DFT results

compound & space group & case & method & average nearest-neighbor distance [angstrom] & separation of the film's two opposite outermost atomic planes [angstrom] & closest atom–atom distance [angstrom] \\
\hline
Ru2NiSi6 & Immm & (100) surface, 5.8 Å film & PBE & 2.359 & 4.086 & 2.321 \\
SnGeO4 & P-421m & (100) surface, 4.6 Å film & PBEsol & 1.825 & 4.395 & 1.772 \\
Nb2AsP & Imm2 & (010) surface, 6.8 Å film & LDA & 2.483 & 5.511 & 2.442 \\
TiTaC2 (11-20) & R-3m, no. 166 & 4.6 Å film & PBEsol & 2.129 & 3.119 & 2.075 \\
TaInS2 (11-20) & P-6m2, no. 187 & 6.6 Å film & PBEsol & 2.498 & 5.037 & 2.344 \\
LiPd2Sn & Fm-3m & (110) surface, 6.6 Å film & r2SCAN & 2.631 & 4.772 & 2.499 \\
ZnSiP2 (zinc silicon phosphide) & P3m1, no. 156 & (11-20) slab, 5.7 Å film & PBE & 2.237 & 4.362 & 2.141 \\
TiNbO4 (100) & Cmmm, no. 65 & 10.0 Å film & PBE & 1.932 & 9.184 & 1.829 \\